DFT results

crystal & symmetry & case & theory & average nearest-neighbor distance [Å] & film thickness (nucleus to nucleus) [Å] & shortest interatomic distance [Å] \\
\hline
MgNiO2(11-20) & R-3m, No. 166 & 4.5 Å thick & DFT-PBEsol & 1.981 & 2.893 & 1.926 \\
HfZrCN(11-20) & R3m, No. 160 & 6.5 Å thick & DFT-PBE & 2.145 & 4.836 & 2.110 \\
GaBP2(11-20) & P3m1, No. 156 & 5.3 Å thick & DFT-PBE & 2.038 & 4.088 & 1.901 \\
Al2PAs(11-20) & R3m, No. 160 & 7.9 Å thick & DFT-PBE & 2.388 & 6.621 & 2.333 \\